Computed values

1. cyclo-CH₂CH₂CH₂CH₂CHCH adsorbed on Ru(10-11): rev-vdW-DF2 minimum bond length from adsorbed-species carbon to surface ruthenium 2.15 Å, minimum bond length from adsorbed-species hydrogen to surface ruthenium 1.96 Å, length of the C–H bond in the adsorbed state 1.15 Å, maximum C-C bond length within the adsorbate 1.53 Å